| Formula | Space group | System | Method | Resistivity times mean free path, ρλ (in the basal plane) [10⁻¹⁶ Ω m²] | Resistivity times mean free path, ρλ (along c) [10⁻¹⁶ Ω m²] |
|---|---|---|---|---|---|
| Ca2P | R-3m | - | PBE+D3(BJ) | 30.63 | 34.05 |
| alpha-zirconium | - | - | GGA-PBEsol | 14.93 | 9.591 |
| alpha-Ti | P63/mmc | at 4 GPa | GGA-PBEsol | 12.10 | 9.378 |
| 1T-platinum ditelluride | - | - | PBE+D3(BJ) | 14.76 | 16.48 |
| tetragonal lanthanum dicarbide | - | - | GGA-PBE | 14.59 | 9.770 |
| palladium silicide | I4/mmm | - | PW91 | 13.45 | 6.855 |
| AlNbN2 | P3m1 | constrained to the NbVN2 lattice | GGA-PBE | 15.22 | 12.82 |
| gamma-CuTi | P4/nmm | P = 4 GPa | GGA-PBE | 9.602 | 13.92 |
| NbTaGe2 | R-3m | - | GGA-PBE | 10.55 | 13.03 |